DFT results

RPBE run on silicon replacing ruthenium at a Σ9 (221)/[1-10] symmetrical tilt grain boundary in RuAl with the CsCl structure, boundary loaded with 1.25 solute atoms per nm² (remark: not checked against measurements) finished: segregation energy relative to the equivalent site in bulk RuAl (negative if bound), most stable site = -1.44 eV